Computed values

Compound	Space group	Theory	Result
tetragonal zirconium oxide sulfide	-	HSE06	N_v*K* for holes (HSE06) 1.0; HSE06 hole effective mass along the lightest direction 0.48 m_0; HSE06 hole effective mass along the heaviest direction 1.17 m_0; minimum vertical separation between the two highest valence bands near the VBM (HSE06) 0.11 eV; assured p-type complexity factor at the HSE06 level 1.0; assured DOS mass m_d* for holes from HSE06 0.61 m_0
orthorhombic ordered InAs0.25P0.75	Amm2	HSE06	N_v*K* for holes (HSE06) 1.3; HSE06 hole effective mass along the lightest direction 0.33 m_0; HSE06 hole effective mass along the heaviest direction 0.68 m_0; minimum vertical separation between the two highest valence bands near the VBM (HSE06) 0.03 eV; assured p-type complexity factor at the HSE06 level 1.3; assured DOS mass m_d* for holes from HSE06 0.54 m_0
hexagonal InGaS3	P61	HSE06	N_v*K* for holes (HSE06) 2.5; HSE06 hole effective mass along the lightest direction 1.86 m_0; HSE06 hole effective mass along the heaviest direction 4.65 m_0; minimum vertical separation between the two highest valence bands near the VBM (HSE06) 0.01 eV; assured p-type complexity factor at the HSE06 level 2.4; assured DOS mass m_d* for holes from HSE06 5.01 m_0
Sb4Te3Se3	Cm	HSE06	N_v*K* for holes (HSE06) 2.7; HSE06 hole effective mass along the lightest direction 0.10 m_0; HSE06 hole effective mass along the heaviest direction 0.35 m_0; minimum vertical separation between the two highest valence bands near the VBM (HSE06) 0.62 eV; assured p-type complexity factor at the HSE06 level 2.7; assured DOS mass m_d* for holes from HSE06 0.28 m_0
tetragonal Zn3BeTe4	I-42m	HSE06	N_v*K* for holes (HSE06) 1.4; HSE06 hole effective mass along the lightest direction 0.44 m_0; HSE06 hole effective mass along the heaviest direction 0.46 m_0; minimum vertical separation between the two highest valence bands near the VBM (HSE06) 0.02 eV; assured p-type complexity factor at the HSE06 level 1.4; assured DOS mass m_d* for holes from HSE06 0.57 m_0
monoclinic KIn5S8	Cm	HSE06	N_v*K* for holes (HSE06) 4.8; HSE06 hole effective mass along the lightest direction 0.54 m_0; HSE06 hole effective mass along the heaviest direction 4.22 m_0; minimum vertical separation between the two highest valence bands near the VBM (HSE06) 0.08 eV; assured p-type complexity factor at the HSE06 level 3.9; assured DOS mass m_d* for holes from HSE06 2.53 m_0
orthorhombic Rb2P2S6	Immm	HSE06	N_v*K* for holes (HSE06) 4.9; HSE06 hole effective mass along the lightest direction 0.58 m_0; HSE06 hole effective mass along the heaviest direction 10.76 m_0; minimum vertical separation between the two highest valence bands near the VBM (HSE06) 0.14 eV; assured p-type complexity factor at the HSE06 level 4.2; assured DOS mass m_d* for holes from HSE06 2.86 m_0
hexagonal ordered GaTe0.25Se0.75	P63mc	HSE06	N_v*K* for holes (HSE06) 3.0; HSE06 hole effective mass along the lightest direction 0.20 m_0; minimum vertical separation between the two highest valence bands near the VBM (HSE06) 0.00 eV; assured p-type complexity factor at the HSE06 level 3.0; assured DOS mass m_d* for holes from HSE06 0.62 m_0
rhombohedral AgRhS2	R-3m	HSE06	N_v*K* for holes (HSE06) 5.8; HSE06 hole effective mass along the lightest direction 1.30 m_0; HSE06 hole effective mass along the heaviest direction 2.32 m_0; minimum vertical separation between the two highest valence bands near the VBM (HSE06) 0.12 eV; assured p-type complexity factor at the HSE06 level 5.8; assured DOS mass m_d* for holes from HSE06 5.92 m_0
tetragonal Ga2SiS	I-42d	HSE06	N_v*K* for holes (HSE06) 5.5; HSE06 hole effective mass along the lightest direction 0.75 m_0; HSE06 hole effective mass along the heaviest direction 0.82 m_0; minimum vertical separation between the two highest valence bands near the VBM (HSE06) 0.02 eV; assured p-type complexity factor at the HSE06 level 2.9; assured DOS mass m_d* for holes from HSE06 1.93 m_0
CuPt-ordered Ga0.5Al0.5As	-	HSE06	N_v*K* for holes (HSE06) 1.4; HSE06 hole effective mass along the lightest direction 0.43 m_0; HSE06 hole effective mass along the heaviest direction 0.57 m_0; minimum vertical separation between the two highest valence bands near the VBM (HSE06) 0.02 eV; assured p-type complexity factor at the HSE06 level 1.4; assured DOS mass m_d* for holes from HSE06 0.59 m_0
orthorhombic Zn2BeO3	Imm2	HSE06	N_v*K* for holes (HSE06) 2.2; HSE06 hole effective mass along the lightest direction 0.53 m_0; HSE06 hole effective mass along the heaviest direction 11.22 m_0; minimum vertical separation between the two highest valence bands near the VBM (HSE06) 0.19 eV; assured p-type complexity factor at the HSE06 level 2.2; assured DOS mass m_d* for holes from HSE06 2.01 m_0